- Ca3IrO6 [R-3]: r2SCAN ρ 4.91 g/cc, formation energy with respect to competing phases -48 meV per atom, cohesive energy (E_coh) 5.41 eV/atom
- BeCN2 [Cmc21], temperature: 300: Boltzmann equation in r2SCAN lattice thermal conductivity (κxx + κyy + κzz)/3 at 300 K (r2SCAN, BTE) 89.26 W/mK, lattice thermal conductivity along the least conductive direction at 300 K (BTE, r2SCAN) 54.97 W/mK, lattice thermal conductivity anisotropy ratio κ_max/κ_min at 300 K (BTE, r2SCAN) 2.55, average frequency-normalised phonon linewidth at 300 K (Boltzmann transport, r2SCAN) 0.58 %, off-diagonal fraction κOD/κL at 300 K (BTE, r2SCAN) 0.27 %
- Mn5TeCl9 [P-3m1]: r2SCAN+rVV10 (remark: the magnetic order is undecided) largest atomic magnetic moment 4.45 μ_B, spontaneous magnetization 0.14 T, energy advantage of parallel spin alignment over the best alternative arrangement -1 meV per magnetic atom
- YAu2O4 [C2/c]: HSE06 calculated Eg 1.9 eV
- Co2NbTe6 [C2/m]: r2SCAN+rVV10 atomic volume 24 Å3/atom
- HgSiI2F6 [P-1]: HSE06 calculated Eg 2.9 eV
- CsPaTe3 [Pm-3m]: HSEsol calculated Eg 0.7 eV
- Sr2Co2ScN3 [P2/m]: r2SCAN atomic volume 16 Å3/atom
- Lu2AlCr6N9 [R-3]: HSE06 calculated Eg 2.5 eV
- Cd3Fe9O16 [Pm]: r2SCAN+U net spin moment 0.0 μB/atom
- Mn3VTe4 [P63/mmc]: r2SCAN+rVV10 largest atomic magnetic moment 4.36 μ_B, spontaneous magnetization 0.00 T, energy advantage of parallel spin alignment over the best alternative arrangement -140 meV per magnetic atom
- Pr2Co2In [I4_1/amd]: r2SCAN formation energy per atom -0.2 eV/atom
- Ca38Mn7Bi15N15 [P4/mmm]: PBEsol formation energy per atom -0.9 eV/atom
- Al2WO6 [P4_2/mnm]: HSE06 calculated smallest valence-to-conduction band separation at the same k-point 3.05 eV, calculated band gap including spin-orbit coupling 3.04 eV
- TiRu2O7 [P2_12_12]: r2SCAN+rVV10 ρ 5.78 g/cc, formation energy with respect to competing phases 0 meV per atom, cohesive energy (E_coh) 5.59 eV/atom, electronic density of states at the Fermi level N(EF) 0.07 per eV per atom
- La3Mg3PtGe2 [P-62m]: r2SCAN ρ 6.27 g/cc, cohesive energy (E_coh) 4.24 eV/atom, electronic density of states at the Fermi level N(EF) 0.586 per eV per atom
- LuCuO3 [Pna2_1]: r2SCAN+U ρ 8.03 g/cc, formation energy with respect to competing phases 67 meV per atom
- CaThAu2Sn2 [P-4m2]: r2SCAN net spin moment 0.0 μB/atom
- (101) Li2PtO2 surface [Immm]: r2SCAN ionization potential 3.6 eV
- Cu2SnTaTe5 [P2_1/m]: r2SCAN+rVV10 ρ 7.25 g/cc, formation energy with respect to competing phases 55 meV per atom, cohesive energy (E_coh) 3.86 eV/atom, electronic density of states at the Fermi level N(EF) 0.29 per eV per atom
- Y2Al [P6_3/mmc]: r2SCAN atomic volume 27 Å3/atom
- CaScSi3O8(OH) [P-1]: r2SCAN atomic volume 12 Å3/atom
- Co2O(PO4) [C2/c]: HSE06 net spin moment 0.0 μB/atom
- HgAuTe2 [R-3m]: r2SCAN+rVV10 ρ 10.59 g/cc, formation energy with respect to competing phases 75 meV per atom, cohesive energy (E_coh) 2.44 eV/atom, electronic density of states at the Fermi level N(EF) 0.51 per eV per atom
- (021) TaWNi6 surface [Pmm2], no spin: r2SCAN E_surf 2.7 J m-2
- rock-salt rubidium bromide [Fm-3m]: r2SCAN net spin moment 0.0 μB/atom
- V3Fe3Sn4 [Cm]: r2SCAN (remark: the magnetic order is undecided) largest atomic magnetic moment 2.81 μ_B, spontaneous magnetization 0.18 T, unsigned degree of spin polarisation at EF 2 %
- WSe5 [P2_1]: r2SCAN+rVV10 calculated smallest valence-to-conduction band separation at the same k-point 0.68 eV
- Ta3V [Pnnm]: r2SCAN calculated Eg 0.0 eV
- (100) Mn3FeTiN4 surface [Cmm2]: r2SCAN (remark: perhaps lowered by a distortion) E_surf 1.3 J m-2
- Ba5LaRu2Nb8O30 [P4/m]: r2SCAN calculated Eg 0.0 eV
- FeCl2F [Immm]: derived from the RPA on the spins' coupling (on r2SCAN+U's orbitals) energy gain of the best antiparallel spin arrangement over parallel alignment in the random phase approximation 80 meV per magnetic atom